Computed values

Within DFT-r2SCAN, the (10-10) facet of Ga1 In1 O7 Zn4 (space group P6_3/mmc) (Zn2GaO4-terminated, with Zn4In2O6 beneath) is found to have an outward relaxation of surface Zn atoms relative to the slab center of -0.41 angstrom and an outward relaxation of surface Ga atoms relative to the slab center of -0.08 angstrom.